Simulation summary

formula & symmetry & theory & result \\
\hline
LaHfNi2Si2 & P-3m1 & r2SCAN meta-GGA & minimum nickel–silicon bond distance d_min 2.38 Å; minimum hafnium–nickel bond distance d_min 2.68 Å; minimum lanthanum–silicon bond distance d_min 3.19 Å \\
Sr₂Au₃Ge & Pmm2 & r2SCAN meta-GGA & minimum gold–germanium bond distance d_min 2.55 Å; distance between nearest gold atoms 2.79 Å; minimum strontium–gold bond distance d_min 3.25 Å \\
C₁₃H₁₀Cl₂N₂PtS & P-1 & r2SCAN+rVV10 & minimum nitrogen–platinum bond distance d_min 1.96 Å; minimum platinum–chlorine bond distance d_min 2.30 Å \\
RbCrS₂ & R-3m & r2SCAN meta-GGA & minimum chromium–sulfur bond distance d_min 2.46 Å; minimum rubidium–sulfur bond distance d_min 3.24 Å \\
Y₂ZrNiCu₂Al₃ & Amm2 & r2SCAN meta-GGA & minimum nickel–aluminum bond distance d_min 2.51 Å; minimum copper–aluminum bond distance d_min 2.61 Å; minimum zirconium–nickel bond distance d_min 2.69 Å; minimum yttrium–nickel bond distance d_min 2.87 Å \\
ZrV₂Se₄ & Cm & r2SCAN meta-GGA & minimum vanadium–selenium bond distance d_min 2.58 Å; minimum zirconium–selenium bond distance d_min 2.60 Å \\
YAg₂Si₂ & I4/mmm & r2SCAN meta-GGA & distance between nearest silicon atoms 2.28 Å; minimum silver–silicon bond distance d_min 2.58 Å; minimum yttrium–silicon bond distance d_min 3.14 Å \\
La₂(CN₂)₃ & R-3c & r2SCAN meta-GGA & minimum carbon–nitrogen bond distance d_min 1.23 Å; minimum lanthanum–nitrogen bond distance d_min 2.50 Å \\
Co₃Pt & Cmmm & r2SCAN meta-GGA & distance between nearest cobalt atoms 2.57 Å; minimum cobalt–platinum bond distance d_min 2.57 Å \\
CaYbPI & R3m & r2SCAN+rVV10 & minimum ytterbium–phosphorus bond distance d_min 2.79 Å; minimum calcium–phosphorus bond distance d_min 2.84 Å; minimum ytterbium–iodine bond distance d_min 3.28 Å \\
Cu₂PtO₅ & C2/c & r2SCAN meta-GGA & minimum copper–oxygen bond distance d_min 1.89 Å; minimum platinum–oxygen bond distance d_min 1.96 Å \\
C7H5Cl2NO2 & P212121 & r2SCAN+rVV10 & minimum hydrogen–oxygen bond distance d_min 0.99 Å; minimum hydrogen–nitrogen bond distance d_min 1.02 Å; minimum carbon–hydrogen bond distance d_min 1.08 Å; minimum carbon–oxygen bond distance d_min 1.25 Å; distance between nearest carbon atoms 1.38 Å; minimum carbon–chlorine bond distance d_min 1.73 Å \\
BiTeI & P6₃mc & r2SCAN+rVV10 & minimum bismuth–tellurium bond distance d_min 3.04 Å; minimum bismuth–iodine bond distance d_min 3.28 Å \\
Mg₄Pt₇Ge₆ & Im-3m & r2SCAN meta-GGA & minimum platinum–germanium bond distance d_min 2.56 Å; minimum magnesium–platinum bond distance d_min 2.90 Å \\
Mo₃Cr₃Ga₂ & R32 & r2SCAN meta-GGA & minimum molybdenum–chromium bond distance d_min 2.40 Å; minimum chromium–gallium bond distance d_min 2.65 Å \\
ordered BaZn₂Sn₁.₅Ge₀.₅ & P-4m2 & r2SCAN meta-GGA & minimum zinc–tin bond distance d_min 2.70 Å; minimum zinc–germanium bond distance d_min 2.74 Å; minimum barium–tin bond distance d_min 3.57 Å \\
K₃PuI₆ & P2₁/c & r2SCAN+U & minimum plutonium–iodine bond distance d_min 3.11 Å; minimum potassium–iodine bond distance d_min 3.44 Å \\
Na₂NpO₂Cl₄ & C2/m & r2SCAN meta-GGA & minimum neptunium–oxygen bond distance d_min 1.74 Å; minimum neptunium–chlorine bond distance d_min 2.68 Å; minimum sodium–chlorine bond distance d_min 2.93 Å \\
DyCdGa & P-62m & r2SCAN meta-GGA & minimum cadmium–gallium bond distance d_min 2.75 Å; minimum dysprosium–gallium bond distance d_min 3.05 Å \\
SrZrO3 & P4/mbm & r2SCAN meta-GGA & minimum zirconium–oxygen bond distance d_min 2.09 Å; minimum strontium–oxygen bond distance d_min 2.62 Å \\
BaLa₄Cr₄TiO₁₅ & Cmmm & r2SCAN+U & minimum chromium–oxygen bond distance d_min 1.94 Å; minimum titanium–oxygen bond distance d_min 1.95 Å; minimum lanthanum–oxygen bond distance d_min 2.61 Å; minimum barium–oxygen bond distance d_min 2.77 Å \\
W2RuIr9 & P4/mmm & r2SCAN meta-GGA & minimum tungsten–iridium bond distance d_min 2.68 Å; distance between nearest iridium atoms 2.72 Å; minimum ruthenium–iridium bond distance d_min 2.73 Å \\
Sc₂MgHfP₄ & P2/m & r2SCAN meta-GGA & minimum hafnium–phosphorus bond distance d_min 2.63 Å; minimum scandium–phosphorus bond distance d_min 2.64 Å; minimum magnesium–phosphorus bond distance d_min 2.66 Å \\
MnCo & Cmme & r2SCAN meta-GGA & distance between nearest cobalt atoms 2.39 Å; minimum manganese–cobalt bond distance d_min 2.48 Å \\
LaAg₂InF₈ & P2/m & r2SCAN meta-GGA & minimum indium–fluorine bond distance d_min 2.17 Å; minimum lanthanum–fluorine bond distance d_min 2.38 Å; minimum silver–fluorine bond distance d_min 2.45 Å \\
Nb2InB & P63/mmc & r2SCAN meta-GGA & minimum niobium–boron bond distance d_min 2.24 Å; minimum niobium–indium bond distance d_min 3.05 Å \\
HfCo₆Zn₆ & Immm & r2SCAN meta-GGA & distance between nearest cobalt atoms 2.40 Å; minimum cobalt–zinc bond distance d_min 2.47 Å; minimum hafnium–zinc bond distance d_min 2.83 Å \\
CdSnSBr2 & Cmcm & r2SCAN+rVV10 & minimum cadmium–sulfur bond distance d_min 2.59 Å; minimum tin–sulfur bond distance d_min 2.66 Å; minimum cadmium–bromine bond distance d_min 2.84 Å \\
KSrSb & P4/nmm & r2SCAN+rVV10 & minimum strontium–antimony bond distance d_min 3.30 Å; minimum potassium–antimony bond distance d_min 3.46 Å \\
BaCuFeF₇ & C2 & r2SCAN+U & minimum copper–fluorine bond distance d_min 1.85 Å; minimum iron–fluorine bond distance d_min 1.88 Å; minimum barium–fluorine bond distance d_min 2.68 Å \\
TiNb2Ir & Ama2 & r2SCAN meta-GGA & minimum titanium–niobium bond distance d_min 2.54 Å; distance between nearest niobium atoms 2.55 Å; minimum niobium–iridium bond distance d_min 2.83 Å \\
ordered Na₀.₅Li₀.₅SbS₂ & C2 & r2SCAN meta-GGA & minimum antimony–sulfur bond distance d_min 2.45 Å; minimum lithium–sulfur bond distance d_min 2.68 Å; minimum sodium–sulfur bond distance d_min 2.85 Å \\